Computed values

formula & case & theory & shortest bond from adsorbate N to surface Rh [Å] \\
\hline
N adatom on Rh(111) precovered with 4.0 NH per nm² & surface cell area 1.01 nm² & rev-vdW-DF2 & 1.90 \\